Calculated properties

isolated Mo adatom on one Zn layer pseudomorphic with Cu(111)
functional: r2SCAN+rVV10
remark: not checked against measurements; functionals disagree on its spin; the added element's arrangement is assumed
adatom migration barrier for hopping in the most favorable direction: 0.079 eV